Calculated properties

According to r²SCAN on HSE06 geometries, Al on Ga's site next to Ca on Ga's site in wurtzite GaN (P63mc) (charge 0, spin 1/2, about C1 symmetry, nucleus: Ca with 4 N at 2.20 to 2.26 Å, part of the defect, 2.26 Å from the atom with the most spin) has a quadrupole coupling eQVzz/h of ⁴³Ca of -2.67 MHz and a net spin on the atom (in its Voronoi cell) of 0.037 electrons.

According to HSE06, Ca on Al's site next to F on O's site in α-Al2O3 (R-3c) (charge +1, spin 1/2, about C1 symmetry, nucleus: Ca with 5 O at 2.07 to 2.30 Å and 1 F at 2.10 Å, part of the defect, 4.06 Å from the atom with the most spin) (remark: the sign means little, as η is near 1) has a quadrupole coupling eQVzz/h of ⁴³Ca of 3.47 MHz and a field-gradient asymmetry η of 0.98.